First-principles data

* LiLa2CuO2Te2 [P-4m2]: hybrid DFT (HSE06) calculated min. direct gap 2.74 eV
* S$_2$Sc$_5$Se$_6$ [#71]: r2SCAN+rVV10 calculated min. direct gap 1.46 eV
* AlGeNaSe$_4$ [#82]: hybrid DFT (HSE06) calculated min. direct gap 3.14 eV, calculated E$_{gap}$ with SO coupling 2.91 eV
* AlPSeZn [#31]: hybrid DFT (HSE06) calculated min. direct gap 3.12 eV, calculated E$_{gap}$ with SO coupling 3.03 eV
* Al$_2$BiFO$_5$Pb [#84]: hybrid DFT (HSE06) calculated min. direct gap 3.50 eV
* AcCuTe2 [R-3m]: hybrid DFT (HSE06) calculated min. direct gap 3.03 eV, calculated E$_{gap}$ with SO coupling 2.25 eV
* Cs$_2$PdS (cesium palladium sulfide) [#63]: hybrid DFT (HSE06) calculated min. direct gap 1.33 eV
* CaCuS$_3$Sb [#31]: r2SCAN+rVV10 calculated min. direct gap 1.10 eV
* orthorhombic Nb2O8RbTa [Cmmm]: hybrid DFT (HSE06) calculated min. direct gap 3.38 eV
* CaF$_{12}$P$_2$ [#115]: hybrid DFT (HSE06) calculated min. direct gap 10.37 eV
* AsK$_2$Sb [#14]: hybrid DFT (HSE06) calculated min. direct gap 1.32 eV, calculated E$_{gap}$ with SO coupling 1.27 eV
* HoMo$_2$O$_9$Sb [#15]: hybrid DFT (HSE06) (remark: 4f levels left out) calculated min. direct gap 4.25 eV, calculated E$_{gap}$ with SO coupling 4.21 eV
* GeO$_8$Zr$_3$ [#215]: hybrid DFT (HSE06) calculated min. direct gap 5.74 eV, calculated E$_{gap}$ with SO coupling 5.70 eV
* ZnInAlO$_4$ (zinc indium aluminum oxide) [#63]: hybrid DFT (HSE06) calculated min. direct gap 3.51 eV, calculated E$_{gap}$ with SO coupling 3.34 eV
* NaCa$_3$TaO$_6$ (sodium calcium tantalum oxide) [#167]: hybrid DFT (HSE06) calculated min. direct gap 5.70 eV
* In3Al3SiS8 [C2]: hybrid DFT (HSE06) calculated min. direct gap 2.06 eV